Task: estimate the revPBE result for ordered Ga0.75Al0.125In0.125P0.75As0.25 [P1] (remark: doubtful: it includes the strain energy of another functional's geometry).
Answer: energy of mixing ΔE_mix (reference states: Ga3AlP3As and Ga3InP3As, both in space group Cm) 1.460 meV/atom